Simulation summary

Compound & Symmetry & System & Theory & Result \\
\hline
monoclinic VNb3As4Te4 & C2, monoclinic & pressure: 2 GPa & r2SCAN & longest V bond length in the first coordination shell 3.098 Å; relative volume change -2.353 % \\
orthorhombic TiVSi4 & F222, orthorhombic & -1.5% (001) biaxial strain & r2SCAN & longest V bond length in the first coordination shell 2.691 Å; ε⊥ (normal to the (001) plane) 0.492 % \\
HfVO4 & C2/m & +0.8% biaxial strain in the (001) plane & HSE06 & longest V bond length in the first coordination shell 1.662 Å; ε⊥ (normal to the (001) plane) -0.469 % \\
orthorhombic FeWV6 & Amm2, orthorhombic & +0.5% (001) biaxial strain & r2SCAN & longest V bond length in the first coordination shell 3.046 Å; ε⊥ (normal to the (001) plane) -0.597 % \\
orthorhombic Mn3V6TiZr2 & Immm, orthorhombic & -0.5% uniaxial deformation along [001] & r2SCAN & longest V bond length in the first coordination shell 3.184 Å; average Poisson strain 0.164 % \\
monoclinic V2S5 & P21/m, monoclinic & -0.5% uniaxial deformation along [010] & r2SCAN+D3(BJ) & longest V bond length in the first coordination shell 2.623 Å \\
orthorhombic Ru2VTi3Si4 & Amm2, orthorhombic & -1.5% uniaxial deformation along [010] & r2SCAN & longest V bond length in the first coordination shell 3.212 Å; average Poisson strain 0.437 % \\
orthorhombic IrV5 & Cmmm, orthorhombic & -1.5% (100) biaxial strain & r2SCAN & longest V bond length in the first coordination shell 3.040 Å; ε⊥ (normal to the (100) plane) 1.493 % \\
monoclinic VZrS3Se & Pm, monoclinic & +0.75% uniaxial deformation along [010] & rVV10 & longest V bond length in the first coordination shell 2.522 Å; average Poisson strain -0.192 % \\
TaVAl6 & Cmmm & +1% biaxial strain in the (010) plane & r2SCAN & longest V bond length in the first coordination shell 2.846 Å; ε⊥ (normal to the (010) plane) -0.265 % \\
orthorhombic V2MgO5 & Cmcm, orthorhombic & - & r2SCAN & longest V bond length in the first coordination shell 1.633 Å \\
monoclinic Au4V & C2/m, monoclinic & -0.8% (001) biaxial strain & PBEsol & longest V bond length in the first coordination shell 2.884 Å; ε⊥ (normal to the (001) plane) 1.043 % \\
VSn2Se6 & C2/m & +2% uniaxial strain along [010] & r2SCAN+D3(BJ) & longest V bond length in the first coordination shell 2.577 Å; average Poisson strain -0.677 % \\